r2SCAN meta-GGA gives As2 Ca1 Cu4 (R-3m, rhombohedral) (+3.6% [11-20]/[1-100] shear strain) a density of states within about 0.2 eV of the Fermi energy of 0.185 states/eV per atom, an elastic strain energy of 3.268 meV atom⁻¹ and a shear stress of 1.832 GPa. DFT (PBEsol) predicts that Cu2HgTiS4 (I-42m) (+1.5% uniaxial strain along [100]) (remark: doubtful: two programs disagree under PBEsol) has a directional harmonic mean hole mass ⟨1/m_h*⟩⁻¹ of 0.567 m_0. DFT-LDA gives chromium gallium carbide MAX phase (under biaxial strain of -3% in the (0001) plane, other dimensions fixed) a density of states within about 0.2 eV of the Fermi energy of 0.699 states/eV per atom. PET-OMat-S (machine-learned potential) predicts that Al1 Co1 Mo1 Ru1 (Pmmm, orthorhombic) has a bulk elastic modulus of 211 GPa. DFT-LDA predicts that In1 S2 Sc4 Se1 (P2/m, monoclinic) (remark: doubtful: it includes the strain energy of another functional's geometry) has a ΔH_f of -1.5 eV atom⁻¹. DFT (PBEsol) gives Al1 La1 O1 (P4/nmm, tetragonal) (+1% equibiaxial strain in (001)) a mean atomic volume of 22 Å³/atom. SevenNet-0 (machine-learned potential) predicts that Ba1 K2 O4 Pt1 (I-4m2, tetragonal) (+2% equibiaxial strain in (001)) has a mean atomic volume of 19 Å³/atom. HSE06 hybrid DFT predicts that BaPbCoGe2 (I4mm) has a bulk elastic modulus of 71 GPa. PET-OMat-S (machine-learned potential) predicts that Rh3Ni3Cu2Al8 (P4/mmm) (remark: without LO-TO splitting) has an ω_max(Γ) of 353 cm^-1. HSE06 hybrid DFT predicts that Cd2 Pb3 S3 Se2 (R-3m, rhombohedral) has a theoretical energy band gap of 1.3 eV. HSE06 hybrid DFT gives In2 Mo1 O6 (I-42m, tetragonal) a ΔH_f of -1.7 eV atom⁻¹. HSE06 hybrid DFT gives Cd3 Mg3 S4 Se2 (P3m1, trigonal) an a-axis length of 4.158 Å, a length of lattice vector c of 20.23 Å, a mass density of 3.816 g/cm³, an average nearest-neighbor distance ⟨d_NN⟩ of 2.522 Å, a smallest first-neighbour distance of magnesium of 2.452 Å and a first-shell Mg bond distance (max.) of 2.580 Å. WC predicts that A15 Ti3Ir ([110] axis strained uniaxially by +2.25%) (remark: doubtful: the cells may differ in a second way, such as a distortion that only some of them made, so their differences needn't come from the stated change) has a density of states within about 0.2 eV of the Fermi energy of 1.228 states/eV per atom. HSE06 hybrid DFT gives SrLi2Pt (Cmcm) a bulk elastic modulus of 32 GPa. DFT (PBEsol) gives Cu1 Hf1 Pb1 (Pnma, orthorhombic) (-1% equibiaxial strain in (100)) a density of states within about 0.4 eV of the Fermi energy of 0.536 states/eV per atom, an elastic strain energy of 1.902 meV atom⁻¹ and a mean in-plane stress σ_∥ (positive = tensile) of -1.617 GPa. DFT (PBEsol) gives Fe4Ga3Ge (P4/mmm) a bulk elastic modulus of 200 GPa. DFT (PBEsol) gives Au1 F6 Ti1 (Fm-3m, cubic) a density of states within about 0.2 eV of the Fermi energy of 0.660 states/eV per atom. DFT (PBEsol) gives TaTi3C2Ge2 (Pmm2) (+0.8% uniaxial strain along [001]) a mean atomic volume of 14 Å³/atom. WC gives Co2 W1 Zn1 (P4/mmm, tetragonal) a theoretical energy band gap of 0.0 eV. PBE0+SOC predicts that Ba1 Ca1 O6 Ti2 (Pmm2, orthorhombic) (-2.4% equibiaxial strain in (100)) has a theoretical minimum direct band gap of 4.314 eV. DD-r²SCANH gives Al5As4Sb (I-4) a theoretical minimum direct band gap of 2.530 eV. DFT (PBEsol) predicts that alpha-zinc phosphide (P4_2/nmc, tetragonal) (remark: doubtful: the gap is so narrow that the bands may be inverted) has an average electron effective mass of 0.15 m_0. DFT (PBEsol) predicts that PbMgLa2O5 (Immm) has a theoretical energy band gap of 1.6 eV. EAM (force field) gives Mo3 Ta4 (C2/m, monoclinic) a bulk elastic modulus of 216 GPa. HSE06 hybrid DFT predicts that Au1 S3 Ta1 (Cmcm, orthorhombic) (16 GPa) has a theoretical energy band gap of 0.0 eV. PET-OMat-S (machine-learned potential) predicts that Co2TaAl (P4/mmm) has a minimum optical phonon frequency ω_min at the Γ point (imaginary modes negative) of 137.8 cm^-1. DFT (PBEsol) gives Ba1 Pb1 Se4 Ti1 (P2_1/m, monoclinic) an average electron effective mass of 0.66 m_0. GW (G0W0 from r²SCAN) predicts that PbSnMg2Se4 (R3m) has a theoretical energy band gap of 0.8 eV. TASK gives Cd1 Pb1 Se4 Zn1 (I-4, tetragonal) (keeping the CdZnSnSe4 lattice) a theoretical energy band gap of 1.0 eV. HSE06 hybrid DFT predicts that Cl6 Cs1 I1 (R-3, rhombohedral) has an absorption edge at α = 10 μm⁻¹ of 3.329 eV, a R(589 nm) of 13.35 %, an index of refraction n for 589 nm light of 2.151, an extinction coefficient at 589 nm of 0.000, an index of refraction n for 193 nm light of 0.295 and an extinction coefficient at 193 nm of 1.717. HSE06 hybrid DFT predicts that Br1 F6 Li1 (R-3m, rhombohedral) has a mass density of 2.684 g/cm³, an average nearest-neighbor distance ⟨d_NN⟩ of 2.004 Å, an a-axis length of 5.355 Å and a length of lattice vector c of 15.01 Å. EAM (force field) predicts that Mo1 Pt1 W2 (R-3m, rhombohedral) has an elastic stiffness c44 of 22.19 GPa, a Poisson's ratio from the Hill-averaged bulk and shear moduli of 0.397, a polycrystalline longitudinal sound velocity of 3.429 km/s, a polycrystalline shear wave velocity of 1.420 km/s and a θ_D from the mean sound velocity of 186.9 K.